At the r2SCAN+rVV10 level, C9H11N3O2S (space group P-1) shows a mean C Bader volume of 9.1 Å3, a mean H Bader volume of 5.3 Å3, a mean O Bader volume of 14.1 Å3, a mean N Bader volume of 14.3 Å3 and a mean S Bader volume of 31.6 Å3.
According to r2SCAN meta-GGA, ScCoB (space group Pnma) has a mean Sc Bader volume of 10.0 Å3, a mean Co Bader volume of 13.8 Å3 and a mean B Bader volume of 12.0 Å3.
At the r2SCAN+rVV10 level, RbSrAsS4 (space group P21/m) shows a mean Rb Bader volume of 28.2 Å3, a mean Sr Bader volume of 19.0 Å3, a mean As Bader volume of 13.8 Å3 and a mean S Bader volume of 33.3 Å3.
According to r2SCAN meta-GGA, SrCa6Mg6 (space group Immm) has a mean Sr Bader volume of 28.5 Å3, a mean Ca Bader volume of 20.9 Å3 and a mean Mg Bader volume of 47.6 Å3.
At the r2SCAN meta-GGA level, Th5Sc3 (space group P4/mmm) shows a mean Th Bader volume of 37.3 Å3 and a mean Sc Bader volume of 16.9 Å3.
According to r2SCAN+U, quadruple perovskite YCu3Fe4O12 (space group Im-3) has a mean Y Bader volume of 12.0 Å3, a mean Cu Bader volume of 9.0 Å3, a mean Fe Bader volume of 7.2 Å3 and a mean O Bader volume of 11.0 Å3.
At the r2SCAN+rVV10 level, Sr4GeI4 (space group C2/m) shows a mean Sr Bader volume of 21.5 Å3, a mean Ge Bader volume of 51.6 Å3 and a mean I Bader volume of 55.0 Å3.
At the r2SCAN meta-GGA level, Ni2AgSi4 (space group R-3m) shows a mean Ni Bader volume of 13.2 Å3, a mean Ag Bader volume of 19.1 Å3 and a mean Si Bader volume of 13.5 Å3.
According to r2SCAN meta-GGA, Ti5C4O (space group R-3m) has a mean Ti Bader volume of 7.9 Å3, a mean C Bader volume of 12.5 Å3 and a mean O Bader volume of 11.6 Å3.
According to r2SCAN meta-GGA, Y2WCrSi2C (space group Cm) has a mean Y Bader volume of 14.8 Å3, a mean W Bader volume of 18.7 Å3, a mean Cr Bader volume of 12.2 Å3, a mean Si Bader volume of 21.4 Å3 and a mean C Bader volume of 14.6 Å3.
According to r2SCAN+rVV10, Tl8Se3Br2 (space group C2/m) has a mean Tl Bader volume of 33.8 Å3, a mean Se Bader volume of 31.8 Å3 and a mean Br Bader volume of 34.7 Å3.
At the r2SCAN+rVV10 level, CrPSe4 (space group P-1) shows a mean Cr Bader volume of 11.4 Å3, a mean P Bader volume of 14.8 Å3 and a mean Se Bader volume of 31.0 Å3.
At the r2SCAN meta-GGA level, Al2(SeO4)3 (space group R-3) shows a mean Al Bader volume of 3.2 Å3, a mean Se Bader volume of 7.8 Å3 and a mean O Bader volume of 15.4 Å3.
At the r2SCAN meta-GGA level, Y3PdGa3Ge2 (space group P-62m) shows a mean Y Bader volume of 15.9 Å3, a mean Pd Bader volume of 21.8 Å3, a mean Ga Bader volume of 18.9 Å3 and a mean Ge Bader volume of 26.2 Å3.
At the r2SCAN meta-GGA level, Sc2AgSn4 (space group I4/mmm) shows a mean Sc Bader volume of 12.9 Å3, a mean Ag Bader volume of 21.0 Å3 and a mean Sn Bader volume of 30.2 Å3.
At the r2SCAN meta-GGA level, NdCuS2 (space group P2_1/c) shows a mean Nd Bader volume of 18.4 Å3, a mean Cu Bader volume of 12.9 Å3 and a mean S Bader volume of 24.2 Å3.
At the r2SCAN meta-GGA level, CaTi2O5 (space group Cmcm) shows a mean Ca Bader volume of 11.7 Å3, a mean Ti Bader volume of 7.3 Å3 and a mean O Bader volume of 14.8 Å3.
At the r2SCAN meta-GGA level, MgAgGa14 (space group P4/mmm) shows a mean Mg Bader volume of 6.3 Å3, a mean Ag Bader volume of 18.7 Å3 and a mean Ga Bader volume of 18.5 Å3.
At the r2SCAN+U level, Bi17W3O33 (space group P1) shows a mean Bi Bader volume of 21.0 Å3, a mean W Bader volume of 9.9 Å3 and a mean O Bader volume of 14.1 Å3.
According to r2SCAN meta-GGA, GdPt4In (space group F-43m) has a mean Gd Bader volume of 15.9 Å3, a mean Pt Bader volume of 19.0 Å3 and a mean In Bader volume of 17.9 Å3.
According to r2SCAN meta-GGA, C14 Laves phase ZrTc2 has a mean Zr Bader volume of 13.9 Å3 and a mean Tc Bader volume of 18.5 Å3.
At the r2SCAN meta-GGA level, Cu5AlGe (space group P4/mmm) shows a mean Cu Bader volume of 13.8 Å3, a mean Al Bader volume of 8.0 Å3 and a mean Ge Bader volume of 15.7 Å3.
At the r2SCAN meta-GGA level, MgPt2Zn5 (space group Immm) shows a mean Mg Bader volume of 6.3 Å3, a mean Pt Bader volume of 25.0 Å3 and a mean Zn Bader volume of 14.6 Å3.
According to r2SCAN meta-GGA, CaCe2Se2F4 (space group I4/mmm) has a mean Ca Bader volume of 11.7 Å3, a mean Ce Bader volume of 18.6 Å3, a mean Se Bader volume of 28.6 Å3 and a mean F Bader volume of 13.8 Å3.
According to r2SCAN+rVV10, Tl2UNpS6 (space group P21/c) has a mean Tl Bader volume of 29.3 Å3, a mean U Bader volume of 17.4 Å3, a mean Np Bader volume of 19.0 Å3 and a mean S Bader volume of 28.2 Å3.
According to r2SCAN meta-GGA, SrBi2O3(TeO3) (space group R3) has a mean Sr Bader volume of 18.0 Å3, a mean Bi Bader volume of 21.3 Å3, a mean Te Bader volume of 18.9 Å3 and a mean O Bader volume of 15.9 Å3.
At the r2SCAN+rVV10 level, Y4Bi2PSe (space group P2/m) shows a mean Y Bader volume of 16.4 Å3, a mean Bi Bader volume of 41.6 Å3, a mean P Bader volume of 33.3 Å3 and a mean Se Bader volume of 33.2 Å3.
According to r2SCAN+U, KGaUBr6 (space group P-31c) has a mean K Bader volume of 23.5 Å3, a mean Ga Bader volume of 24.4 Å3, a mean U Bader volume of 20.4 Å3 and a mean Br Bader volume of 43.9 Å3.
According to r2SCAN meta-GGA, ScHfN2 (space group R-3m) has a mean Sc Bader volume of 8.9 Å3, a mean Hf Bader volume of 10.8 Å3 and a mean N Bader volume of 13.1 Å3.
According to r2SCAN meta-GGA, Y3Sc (space group Pmmn) has a mean Y Bader volume of 30.2 Å3 and a mean Sc Bader volume of 35.3 Å3.
According to r2SCAN meta-GGA, SrMg11Ni (space group C2/m) has a mean Sr Bader volume of 22.3 Å3, a mean Mg Bader volume of 16.3 Å3 and a mean Ni Bader volume of 68.9 Å3.
According to r2SCAN meta-GGA, Ti3RuTe6 (space group R-3) has a mean Ti Bader volume of 11.2 Å3, a mean Ru Bader volume of 17.5 Å3 and a mean Te Bader volume of 32.2 Å3.